Calculated properties

Crystal & Space group & Method & Result \\
\hline
Zr$_7$C$_3$O$_6$ & P$\bar{3}$1m, no. 162 & DFT (r2SCAN) & V/N 13.5 Å^3/atom \\
Mn$_2$RuAg & P4/nmm, no. 129 & DFT (r2SCAN) & theoretical density 8.93 g/cm3; formation energy ΔE$_{cp}$ relative to the most competing phases 29 meV/atom; cohesive energy (E$_{coh}$) 3.98 eV/atom; density of states at the Fermi level 0.65 per eV per atom \\